Calculated properties

Q: What does DFT-HSE06 give for La on Zr's site next to Ti on Hf's site in HfZrO4 in Pc (an ordered alloy, in its lowest form at each charge) (remark: the supercell may bias an open shell's anisotropy; not checked against measurements)?
A: The change in formation energy at a hydrostatic volume change of -1.5% (charge -2, Fermi level at the valence band top) is 272 meV, the change in formation energy at a hydrostatic volume change of +1.5% (charge -2, Fermi level at the valence band top) is -261 meV, the change in formation energy at -2% biaxial strain in the (001) plane (charge -2, Fermi level at the valence band top) is 400 meV, the change in formation energy at +2% biaxial strain in the (001) plane (charge -2, Fermi level at the valence band top) is -413 meV, the change in formation energy at -1% strain under uniaxial stress along [100] (charge -2, Fermi level at the valence band top) is 24 meV and the change in formation energy at +1% strain under uniaxial stress along [100] (charge -2, Fermi level at the valence band top) is -29 meV.

Q: What does DFT-HSE06 give for a C_{P}-Si_{In} pair in InP (in its lowest form at each charge)?
A: The change in formation energy at a hydrostatic volume change of -1.5% (charge 0) is -284 meV, the change in formation energy at a hydrostatic volume change of +1.5% (charge 0) is 272 meV, the change in formation energy at -2% biaxial strain in the (001) plane in the most favourable orientation (charge 0) is -349 meV, the change in formation energy at +2% biaxial strain in the (001) plane in the most favourable orientation (charge 0) is 339 meV, the change in formation energy at -1% strain under uniaxial stress along [110] in the most favourable orientation (charge 0) is -95 meV and the change in formation energy at +1% strain under uniaxial stress along [110] in the most favourable orientation (charge 0) is 75 meV.

Q: What does DFT-HSE06 give for a Sn_{Si}-Te_{Si} pair in Si (in its lowest form at each charge)?
A: The change in formation energy at a hydrostatic volume change of -1.5% (charge 0) is 196 meV, the change in formation energy at a hydrostatic volume change of +1.5% (charge 0) is -193 meV, the change in formation energy at -2% biaxial strain in the (001) plane in the most favourable orientation (charge 0) is 257 meV, the change in formation energy at -1% strain under uniaxial stress along [110] in the most favourable orientation (charge 0) is 41 meV and the change in formation energy at +1% strain under uniaxial stress along [110] in the most favourable orientation (charge 0) is -130 meV.

Q: What does DFT-HSE06 give for La on Hf's site next to Y on Hf's site in HfO2 in Pca21 (in its lowest form at each charge) (remark: the pair may not be bound; not checked against measurements)?
A: The change in formation energy at a hydrostatic volume change of -1.5% (charge -2, Fermi level at the valence band top) is 475 meV, the change in formation energy at a hydrostatic volume change of +1.5% (charge -2, Fermi level at the valence band top) is -451 meV, the change in formation energy at -2% biaxial strain in the (001) plane (charge -2, Fermi level at the valence band top) is 778 meV, the change in formation energy at +2% biaxial strain in the (001) plane (charge -2, Fermi level at the valence band top) is -761 meV, the change in formation energy at -1% strain under uniaxial stress along [100] (charge -2, Fermi level at the valence band top) is 78 meV and the change in formation energy at +1% strain under uniaxial stress along [100] (charge -2, Fermi level at the valence band top) is -74 meV.

Q: What does DFT-HSE06 give for a Si_{Al}-Zr_{Al} pair in AlN (in its lowest form at each charge) (remark: not checked against measurements)?
A: The change in formation energy at a hydrostatic volume change of -1.5% (charge 0) is 140 meV, the change in formation energy at a hydrostatic volume change of +1.5% (charge 0) is -136 meV, the change in formation energy at -2% biaxial strain in the (001) plane (charge 0) is 443 meV, the change in formation energy at +2% biaxial strain in the (001) plane (charge 0) is -420 meV, the change in formation energy at -1% strain under uniaxial stress along [100] in the most favourable orientation (charge 0) is 57 meV and the change in formation energy at +1% strain under uniaxial stress along [100] in the most favourable orientation (charge 0) is -102 meV.

Task: estimate the DFT-HSE06 result for a Cd_{Ga}-O_{N} pair in GaN (in its lowest form at each charge) (remark: not checked against measurements).
Answer: change in formation energy at a hydrostatic volume change of -1.5% (charge 0) 151 meV, change in formation energy at a hydrostatic volume change of +1.5% (charge 0) -148 meV, change in formation energy at -2% biaxial strain in the (001) plane (charge 0) 303 meV, change in formation energy at +2% biaxial strain in the (001) plane (charge 0) -322 meV, change in formation energy at -1% strain under uniaxial stress along [100] in the most favourable orientation (charge 0) 50 meV and change in formation energy at +1% strain under uniaxial stress along [100] in the most favourable orientation (charge 0) -56 meV

Q: What does DFT-HSE06 give for a Ta_{Sn}-V_{Sn} pair in rutile O2Sn in P4_2/mnm (in its lowest form at each charge) (remark: the supercell may bias an open shell's anisotropy; not checked against measurements)?
A: The change in formation energy at a hydrostatic volume change of -1.5% (charge -2, Fermi level at the valence band top) is 117 meV, the change in formation energy at a hydrostatic volume change of +1.5% (charge -2, Fermi level at the valence band top) is -140 meV, the change in formation energy at -2% biaxial strain in the (001) plane (charge -2, Fermi level at the valence band top) is 312 meV, the change in formation energy at +2% biaxial strain in the (001) plane (charge -2, Fermi level at the valence band top) is -384 meV, the change in formation energy at -1% strain under uniaxial stress along [100] in the most favourable orientation (charge -2, Fermi level at the valence band top) is 30 meV and the change in formation energy at +1% strain under uniaxial stress along [100] in the most favourable orientation (charge -2, Fermi level at the valence band top) is -44 meV.

Task: estimate the DFT-HSE06 result for a F_{O}-Zr_{Si} pair in alpha-quartz O2Si (in its lowest form at each charge) (remark: not checked against measurements).
Answer: change in formation energy at a hydrostatic volume change of -1.5% (charge +1, Fermi level at the valence band top) 29 meV, change in formation energy at a hydrostatic volume change of +1.5% (charge +1, Fermi level at the valence band top) -20 meV, change in formation energy at -2% biaxial strain in the (001) plane (charge +1, Fermi level at the valence band top) 80 meV, change in formation energy at +2% biaxial strain in the (001) plane (charge +1, Fermi level at the valence band top) -23 meV, change in formation energy at -1% strain under uniaxial stress along [100] in the most favourable orientation (charge +1, Fermi level at the valence band top) -31 meV and change in formation energy at +1% strain under uniaxial stress along [100] in the most favourable orientation (charge +1, Fermi level at the valence band top) -50 meV